Q: What does DFT-r2SCAN give for 6H-perovskite Ba₃FeRu₂O₉?
A: The net magnetic moment μ is 0.00 Bohr magnetons per atom.

Task: estimate the r2SCANh result for orthorhombic RaSr₇Cu₁₆Si₈Se₃₂ (space group I222).
Answer: theoretical band-gap energy 1.98 eV

Task: estimate the r2SCANh result for Bi24Ga7AlO48 (space group Cm).
Answer: E_f -1.44 eV atom⁻¹

Task: estimate the DD-r2SCANH with spin-orbit coupling result for tetragonal CuCd₂InS₄ (space group I4̄2m).
Answer: DD-r²SCANH direct–fundamental gap difference Eg,dir − Eg 0.00 eV